Simulation summary

[optB88-vdW] Ag2Au2Ca in #139: electronic DOS in a window of about ±0.2 eV centered on the Fermi energy = 0.347 states/eV per atom
[PBEsol] CuIn2PtTi2 in #187: electronic DOS in a window of about ±0.2 eV centered on the Fermi energy = 0.784 states/eV per atom, polycrystalline shear modulus in the Voigt-Reuss-Hill approximation = 48.56 GPa, Hill-averaged Young's modulus = 130.6 GPa, elastic modulus C11 = 229.3 GPa, elastic modulus C12 = 141.5 GPa, elastic modulus C13 = 77.65 GPa
[PBEsol] Pt2W in #139 (remark: doubtful: the average over energy may be far from the value at the Fermi level itself, and can even change the other way): electronic DOS in a window of about ±0.2 eV centered on the Fermi energy = 0.544 states/eV per atom
[HSEsol] TiNb4 in C2/m: electronic DOS in a window of about ±0.2 eV centered on the Fermi energy = 0.966 states/eV per atom
[BEEF-vdW] Au4Hf in #87: electronic DOS in a window of about ±0.2 eV centered on the Fermi energy = 0.299 states/eV per atom
[PBEsol+D3(BJ)] Zn3SSe2 in Immm: electronic DOS in a window of about ±0.2 eV centered on the Fermi energy = 0.286 states/eV per atom
[PBEsol+SOC] ErFe2Si2 in #139 (remark: doubtful): electronic DOS in a window of about ±0.2 eV centered on the Fermi energy = 2.009 states/eV per atom
[HISS] Al2CuMo in #123: electronic DOS in a window of about ±0.2 eV centered on the Fermi energy = 0.174 states/eV per atom, degree of spin polarisation around E_F = 24.08 %, polycrystalline shear modulus in the Voigt-Reuss-Hill approximation = 103.7 GPa, Hill-averaged Young's modulus = 256.4 GPa, elastic modulus C11 = 285.4 GPa, elastic modulus C12 = 92.04 GPa
[r2SCAN+SOC] CoTa2 in #140: electronic DOS in a window of about ±0.2 eV centered on the Fermi energy = 0.830 states/eV per atom
[BLYP] HfZrTi2N4 in Pmmm: electronic DOS in a window of about ±0.2 eV centered on the Fermi energy = 0.418 states/eV per atom
[PBEsol] Mo3Nb2Ta in #10: electronic DOS in a window of about ±0.2 eV centered on the Fermi energy = 0.637 states/eV per atom, polycrystalline shear modulus in the Voigt-Reuss-Hill approximation = 81.09 GPa, Hill-averaged Young's modulus = 218.2 GPa, direction-averaged Drude plasma frequency = 7.598 eV, mean ρ_0 × λ over crystal directions = 7.047 10⁻¹⁶ Ω m², Poisson's ratio from the Hill-averaged bulk and shear moduli = 0.346
[r2SCAN+D3(BJ)] Se5TeTi3 in #157: electronic DOS in a window of about ±0.2 eV centered on the Fermi energy = 0.288 states/eV per atom